Calculated properties

monoclinic Ga2Cu3 (#12) by DFT (r2SCAN) -> B_0 127 GPa
orthorhombic Hg2BeSe2Te (#44) by DFT-PBEsol -> mean atomic volume 26 Å³/atom
trigonal Zn8SeTe7 (#156) by hybrid DFT (HSE06) -> lowest optical-branch frequency at the BZ center (negative for an imaginary mode) 21.21 cm-1
tetragonal Ir2ZrCa (#123), -4.5% isotropic strain within the (001) plane by DFT (r2SCAN) -> strain-induced change in total energy 59.65 meV atom⁻¹, mean in-plane stress (negative in compression) -11.41 GPa
Ba3IrO6 (C2/m) by optPBE-vdW (remark: not the ground state) -> electronic density of states near the Fermi level (within about 0.2 eV) 0.271 states/eV per atom, spin polarization around the Fermi energy 78.65 %, largest atomic spin magnetic moment 1.536 μB
monoclinic PtLa4 (#10) by HISS (remark: doubtful: it relaxed to a cell whose proportions differ from the given one's by over 8%) -> electronic density of states near the Fermi level (within about 0.2 eV) 1.022 states/eV per atom
cubic InAuGe (#216) by optB88-vdW (remark: without LO-TO splitting) -> ω_max(Γ) 122 cm-1
Sn3Ge5 (Cm), +1% biaxial strain in the (001) plane by DFT (r2SCAN) -> electronic density of states near the Fermi level (within about 0.2 eV) 0.043 states/eV per atom, strain-induced change in total energy 1.941 meV atom⁻¹, mean in-plane stress (negative in compression) 1.118 GPa